First-principles data

Within RPBE//rev-vdW-DF2, the Si$_{3}$H$_{8}$* → SiH$_{3}$SiH$_{2}$* + SiH$_{3}$* step on Si-terminated NiSi$_{2}$(111) already holding 5.2 CH$_{2}$CHCH$_{2}$* per nm² (surface cell area 1.15 nm²) (remark: the layer has a lower arrangement that the search missed; the surface itself rearranges; the search may have missed a lower arrangement of the layer; no saddle, and the path may rise further) is found to have an apparent barrier along the proposed path, referenced to the gas-phase reactant of 3.42 eV.